Simulation summary

Calculations on the reaction OH* + PhSH → SPh* + H2O (PhSH = benzenethiol) on amorphous Al2O3 with 7.2×10¹⁴ OH/cm² (in-plane cell area 1.11 nm²) with r2SCAN+rVV10 (remark: one patch of a glass that a learned potential made; the slab has a lower form) yield a final-state (FS) bond length of the new Al–S bond of 2.23 Å. With r2SCAN+rVV10, we obtain for the reaction NH2* + H2S → SH* + NH3 (surface group's replacement) on (10-10) surface of AlN with one NH2 group on each outermost aluminum atom and one hydrogen atom on each outermost nitrogen atom (A_cell = 0.93 nm²) an equilibrium length of the product's newly created Al-S bond of 2.27 Å.